{"compound": "AlN(0001) with θ(F) = 3/4 ML, 1 ML being one per top Al", "system": "recoil ejection of Al from the surface, outward normal kick of 18.23 eV, Al site with 3 Al-N and 2 Al-F bonds to the surface, 1.69 Å down from the uppermost atom, 1.00 nm² surface cell at 0 K, one trajectory", "method": "r2SCAN molecular dynamics", "greatest force pulling the Al back [eV/Å]": 7.26, "rise of the Al at the greatest force [Å]": 0.98, "angle of its flight from the normal (as the Al comes clear) [degrees]": 21, "kinetic energy of its lateral motion (as the Al comes clear) [eV]": 0.36, "kinetic energy of the slab (as the Al comes clear) [eV]": 1.83, "largest displacement in the slab (as the Al comes clear) [Å]": 0.84}